Task: estimate the r2SCAN+rVV10 result for m-HfO2 (P21/c) (epitaxially strained to the (111) plane of the polar phase at -1% biaxial strain, in its own lowest-energy orientation) (remark: the monoclinic phase is strongly distorted).
Answer: average Bader charge of Hf 2.73 e and average Bader charge of O -1.36 e